| crystal | case | method | remark | IR intensity per cell from the dynamic dipole normal to the surface [km/mol] |
|---|---|---|---|---|
| amorphous SiO2 with 4.1 OH per nm² | band of the antisymmetric C-H stretch of CH3 bonded to N (the higher in wavenumber of 2 such; one mode per cell) at the reacting site before the step O-H* + O-SiMe2(NMe2)* → (O)2SiMe2* + HNMe2 (earlier: SiMe2(NMe2)2 binds at O-H and loses NMe2 as HNMe2), 1.5 nm² cell | PBEsol | not checked against measurements; one small patch, and a learned potential made the glass | 0.0 |
| clean Si(111)-2×2 with adatoms | band of the bend of SiH bonded to four Si (2 modes per cell) at the reacting site after the step SiH4(g) → SiH3* + H* (at an adatom and the nearest rest atom (bare Si and bare Si)), slab model with a cell area of 1.5 nm² | r2SCAN+rVV10 | not checked against measurements; this method's intensities are noisy on Si and Ge, and weak ones by twofold or more; the product may have lower forms | 0.0 |